Computed values

Within HSE06 ΔSCF on r2SCAN+rVV10 geometries, a surface Hf atom (bonded to 6 O and N, and to F of the adsorbate; 1.5 Å below the adsorbate-free surface's top heavy atom) beside intact adsorbed BF3 on aminated monoclinic HfO2(001) with 3.8 × 10¹⁴ cm⁻² bridging NH2 and 3.8 × 10¹⁴ cm⁻² bridging OH (at a coverage of 0.95/nm²) (remark: its lab check passed, but had no case like this; the surface is metastable, as it has a lower form; its calibration, in a metal, may not carry over; less sure for a transition metal in a compound) is found to have a core-level Hf 4f7/2 binding energy (from the vacuum level of the adsorbate-free surface, calibrated to one measured line) of 21.18 eV.